Crystal; System; Functional; Remark; E_(N−1) + E1 − EN (adsorbed clusters and isolated adatom) [eV]
a 3-atom Cu cluster on Si(111), with one H on each top Si atom; lowest form found, unreacted with the surface; rev-vdW-DF2; "the same calculation in r2SCAN+rVV10 missed its lab check; an atom lies within the surface; includes the cost of raising sunken adatoms to the surface; includes a change of depth between the clusters; rests on an intact structure that is metastable against reacting with the surface"; 0.63
3-atom Nb nanocluster on β-Si3N4(10-10) whose surface holds 4.5 NH2 and 4.5 NH per nm²; lowest-energy isomer identified, without surface reaction; rev-vdW-DF2; "the same calculation in r2SCAN+rVV10 missed its lab check; may include a change of the surface itself; rests on an intact structure that is metastable against reacting with the surface; the flat form isn't level"; 3.73
cluster of 3 palladium atoms on an octahedrally coordinated (1T) HfS2 monolayer; lowest-energy isomer identified, without surface reaction; rev-vdW-DF2; "the same calculation in r2SCAN+rVV10 missed its lab check; rests on an intact structure that is metastable against reacting with the surface"; 0.00
GaAs(110)-supported Mn_3 cluster (bare support); lowest-energy isomer identified, without surface reaction; rev-vdW-DF2; "the same calculation in r2SCAN+rVV10 missed its lab check; an atom lies within the surface; includes a change of depth between the clusters; rests on an intact structure that is metastable against reacting with the surface"; 0.45